Calculated properties

## B4C (Cm, monoclinic), Br on the C site, substitutional site 2a, coordination number 4 with B ligands, mean bond length at the site 1.56 Å
HSE06 results
remark: this charge state isn't settled
distance from the Br atom to its nearest neighbour, B (charge -2): 1.94 Å
displacement of the Br atom from the lattice site (charge -2): 0.41 Å
distance from the Br atom to its nearest neighbour, B (charge -3): 1.94 Å
displacement of the Br atom from the lattice site (charge -3): 0.42 Å

## gaseous Se(iPr), name: isopropylselenium
G0W0@ωB97X-D3(BJ)//ωB97X-D3(BJ) results
remark: not checked against measurements
binding energy of occupied level 7 (counted from the highest, with levels of like energy grouped): 14.2 eV
binding energy of occupied level 8 (counted from the highest, with levels of like energy grouped): 14.7 eV
binding energy of occupied level 9 (counted from the highest, with levels of like energy grouped): 15.3 eV
binding energy of occupied level 10 (counted from the highest, with levels of like energy grouped): 16.0 eV
binding energy of occupied level 11 (counted from the highest, with levels of like energy grouped): 18.9 eV
binding energy of occupied level 12 (counted from the highest, with levels of like energy grouped): 21.1 eV

## beta-Si3N4 (P63/m), Hg on Si's site, charge 0, spin 1, about Cs symmetry, nucleus: Si with 4 N at 1.72 to 1.73 Å, 1.73 Å from the atom with the most spin
DD-PBE0 on HSE06 geometries results
net spin on the atom (in its Voronoi cell): 0.000 electrons

## tetragonal P42/nmc Hf0.5Zr0.5O2 with Sr and Nb substituting 6.25% and 12.5% of the cations, respectively, unstressed, disorder represented by a single Hf13Zr13Nb4Sr2O64 quasirandom cell
HSE06 results
remark: the same calculation in r2SCAN+rVV10 missed its lab check; the tetragonal cell is distorted, and is tetragonal only on average
mean static permittivity (at fixed strain): 37.7
lowest principal static permittivity (at fixed strain): 18.9
middle principal static permittivity (at fixed strain): 42.2
highest principal static permittivity (at fixed strain): 52.0

## (101) surface of α-cristobalite SiO2 with 4.9 Q³ silanols/nm², band of the bend of OH bonded to Si (the higher in wavenumber of 2 such; one mode per cell) at the reacting site after the step Zn-O-H* + Hf(NMe2)4 → Zn-O-Hf(NMe2)3* + HNMe2 (earlier: ZnMe2 binds at O-H and loses Me as CH4, then H2O replaces the grafted group's Me with OH, releasing CH4), slab model with a cell area of 1.6 nm²
rev-vdW-DF2 results
remark: such values missed their lab check in r2SCAN+rVV10; the product may have lower forms
harmonic wavenumber: 1159 cm-1

## A-La2O3, complex of Sr on the La site and F on the O site, charge +1, spin 1/2, on the O site with 6 La at a mean 2.73 Å, about C1 symmetry, nucleus: La with 7 O at 2.29 to 2.82 Å, 2.82 Å from the atom with the most spin
HSE06 results
remark: a lower, rearranged state exists
net spin on the atom (in its Voronoi cell): 0.000 electrons
net p spin on the atom (in its PAW sphere): 0.002 electrons
net d spin on the atom (in its PAW sphere): -0.003 electrons
net f spin on the atom (in its PAW sphere): 0.001 electrons

## amorphous mixed oxide of indium, gallium and zinc in the atomic proportions 2:3:1, O atom (bonded to 1 In and 2 Ga; 3.29 Å from the defect) at an O vacancy (charge +2; the missing O was bonded to 2 In and 2 Ga; nearest metals Ga at 2.4 Å, In at 2.5 Å, Ga at 2.6 Å, In at 2.9 Å and In at 3.6 Å)
LAK on r2SCAN geometries results
remark: such values missed their lab check; a learned potential made the glass
quadrupole coupling C_Q of ¹⁷O: 6.23 MHz

## bare Pt(111) surface, N atom (in C6H18HfN3; bonded to 2 C and Hf, and to Pt of the surface) of the adsorbed product of the step Hf(NMe2)4 → Hf(NMe2)3* + NMe2*, adsorbed at a surface density of 0.94 × 10¹⁴ per cm²
r2SCAN+rVV10 results
remark: the program warned about the relaxation's electronic state; the product may have lower forms
bond length N-C: 1.47 Å
bond length N-Hf: 2.19 Å
bond length N-Pt (to the surface): 2.15 Å
height above the adsorbate-free surface's top heavy atom: 2.4 Å

## elementary step SiCl2* → SiCl* + Cl* on the Si-terminated (210) surface of HfSi (cell with b < c < a)
harmonic transition-state theory on optB88-vdW//rev-vdW-DF2 results
remark: the same calculation in rev-vdW-DF2 missed its lab check on barriers
log10 of the forward rate constant in s⁻¹ (200 °C): 12.2
log10 of the forward rate constant in s⁻¹ (300 °C): 12.3
log10 of the forward rate constant in s⁻¹ (400 °C): 12.4
log10 of the backward rate constant in s⁻¹ (300 °C, per site at unit coverages): 9.0
log10 of the reaction probability per collision from the gas (300 °C): 0.0

## Y-substituted wurtzite AlN (8.33% cation-site substitution), (0001) film, -2% biaxial strain, Al44Y4N48 SQS cell, homogeneous polarization switching via the h-BN-like structure
r²SCAN results
remark: the same calculation in r2SCAN+rVV10 missed its lab check; real films switch at far lower fields
intrinsic coercive field from the path's steepest slope (forward): 45.2 MV/cm
intrinsic coercive field from the path's steepest slope (backward): 45.2 MV/cm

## reaction RhCp(CO)2* → Rh(cyclo[CCHCHCHCH])(CO)2* + H* on Rh(211) precovered with 11.2 H per nm², periodic surface cell of 1.78 square nanometres
harmonic transition-state theory on r2SCAN+rVV10//rev-vdW-DF2 results
remark: the same calculation in rev-vdW-DF2 missed its lab check on clean surfaces' barriers; the barrier may be too low, as DFT didn't follow the whole path; DFT didn't follow the whole path; the saddle is mainly another motion than the bond's breaking; the slab's lower magnetic state isn't used; may be too fast, as any rise to the separated fragments isn't counted
log10 of the reaction probability per collision from the gas (300 °C, if the layer doesn't block it): 0.0

## CH3OH* → CH3O* + H* on Ru(0001) already carrying 5.9 × 10¹⁴ O adatoms/cm², periodic surface cell of 1.02 square nanometres
harmonic transition-state theory on optB88-vdW//rev-vdW-DF2 results
remark: the same calculation in rev-vdW-DF2 missed its lab check on clean surfaces' barriers; any barrier to entering the layer is left out
log10 of the reaction probability per collision from the gas (300 °C, if the layer doesn't block it): -2.4

## amorphous mixed oxide of indium, gallium and zinc in the atomic proportions 1:2:1, Ga atom (bonded to 5 O; 3.90 Å from the defect) at an O vacancy holding one H (charge +1; as H on metal; the missing O was bonded to 1 In and 2 Zn; nearest metals Zn at 1.9 Å, In at 1.9 Å, Zn at 1.9 Å, Ga at 3.5 Å and Ga at 3.7 Å)
r²SCAN results
remark: such values missed their lab check; a learned potential made the glass; includes a lasting rearrangement of the glass
quadrupole coupling C_Q of ⁷¹Ga: -11.4 MHz
field-gradient asymmetry η: 0.74

## hydroxylated α-Al2O3(0001) surface bearing 15.3 bridging OH per nm², reaction O-H* + SiBr4 → O-SiBr3* + HBr (first ligand exchange), computational cell spanning 1.37 nm^2
HSE06-D3(BJ)//r2SCAN+rVV10 results
remark: not checked against measurements
adsorption energy before reaction (negative if bound): -0.72 eV
reaction energy (from the separated reactants to the separated products): -0.58 eV
reaction energy (from the separated reactants to the separated products, at the best site found): -0.72 eV

## amorphous In-Ga-Zn oxide (In:Ga:Zn = 5:1:6), Ga atom (bonded to 4 O; 2.92 Å from the defect) at interstitial H (charge -1; as a hydroxyl; nearest metals Zn at 2.6 Å, In at 2.7 Å, Ga at 2.8 Å, In at 2.9 Å and In at 2.9 Å)
LAK on r2SCAN geometries results
remark: such values missed their lab check; a learned potential made the glass; it may ionize in a larger cell; metals trap two of the electrons, and in HSE06 such forms are almost never as stable as charge +1
quadrupole coupling C_Q of ⁷¹Ga: -16.0 MHz

## amorphous SnO2, reaction Sn-O + CH3OH → Sn-OCH3 + H-O of one molecule with one Sn-O bond, at one 2.09 Å bond picked for a low product, with the attacked Sn bonded to 6 O, and the leaving O to 3 Sn at angles of 106° and 124° to the bond
PBE0-D3(BJ) on r2SCAN+rVV10 geometries results
remark: a learned potential made the glass
computed gap of the cell at Γ (before the molecule comes): 3.02 eV
computed gap of the cell at Γ (with the molecule beside it, before it reacts): 2.93 eV
computed gap of the cell at Γ (in the product): 2.96 eV

## ZnSe (F-43m) with Na on 6.25% of the Zn sites (1.4×10²¹ cm⁻³), periodic array of neutral dopants, at the undoped r2SCAN lattice
r²SCAN results
remark: not checked against measurements
mean linear lattice strain if the cell were freed: 0.570 %
linear lattice strain per dopant density: 4.15 Å³
computed change in the band gap from the dopants' lattice strain alone: -0.073 eV

## monoclinic ZrO2 (P2_1/c, monoclinic), complex of La on the Zr site and Cl on the O site, charge +1, spin 1/2, on the O site with 3 Zr at a mean 2.09 Å, about C1 symmetry, nucleus: O with 3 Zr at 2.22 to 2.32 Å and 1 Cl at 2.35 Å, with the most spin
r2SCAN on HSE06 geometries results
remark: this charge is never the stable one; in a test radical the isotropic part was over 25% off the all-electron value
isotropic ¹⁷O hyperfine coupling a: -91.4 MHz
axial ¹⁷O hyperfine coupling b (A∥ = a + 2b): -109 MHz

## gas-phase ligand exchange Rh(hfac)(CO)2 + Zn(C2H5)2 → Rh(C2H5)(CO)2 + Zn(C2H5)(hfac), hfac: hexafluoroacetylacetonate
PW6B95-D3(BJ)//ωB97X-D3(BJ) results
remark: not checked against measurements
reaction enthalpy at 298 K: -8.3 kJ/mol

## argutite (GeO2), Rh on the Ge site, total magnetic moment 1 μB for q = 0 and 0 μB for q = -1
HISS + one-dimensional multiphonon theory with HSE06 coupling results
remark: other routes probably dominate; such values missed their lab check badly, and real capture can be far faster
direct multiphonon capture cross-section at 300 K (hole capture at charge -1): 2.3e-18 cm²

## HfO2/SiO2 on Si(001), Hf atom (bonded to 4 O at 1.99 to 2.30 Å and 1 Hf at 3.37 Å; 1.8 Å from the defect's centre; 4.6 Å into the amorphous HfO2 from the SiO2/HfO2 interface nearest the channel's upper face) at an O vacancy (charge 0; 4.5 Å into the amorphous HfO2 from the SiO2/HfO2 interface nearest the channel's upper face) in a stack
HSE06 ΔSCF results
remark: atoms' shifts narrowly missed their lab check; one small model of the interface; without the defect, a final state kept from drawing electrons into an empty level; a final state kept from drawing electrons into an empty level; the frozen core made Hf's shifts 21% too large in test molecules
core-level Hf 4f binding-energy shift (relative to the same atom without the defect): -1.10 eV

## Mo at the Σ = 5 (210)[001] symmetric tilt grain boundary in bcc W, solute coverage 1.11 atoms/nm²
RPBE results
remark: the same calculation in r2SCAN missed its lab check
segregation energy from its most stable site in bulk W (negative if bound) (most stable site): -0.20 eV

## F adatom added to Al/Ir-terminated IrAl(110) precovered with F at 11.7 nm⁻², periodic surface cell of 1.02 square nanometres
optB88-vdW//rev-vdW-DF2 results
remark: the same calculation in rev-vdW-DF2 missed its lab check on clean surfaces; the surface itself rearranges; the layer rearranges into a lower form than its reference; an adsorbed state may be short-lived; the layer has a lower arrangement that the search missed; may include a further rebuilding of the surface
adsorption energy (negative if bound): -4.52 eV
change in adsorption energy from the clean surface (positive if weaker): 0.07 eV

## Ga-Zn-O in the amorphous phase (Ga:Zn at. ratio 1:1), Ga atom (bonded to 4 O at 1.84 to 1.87 Å) (the lower in coupling of 2 such), no defects, quench #6
LAK on r2SCAN geometries results
remark: such values missed their lab check; a learned potential made the glass
quadrupole coupling C_Q of ⁷¹Ga: -11.5 MHz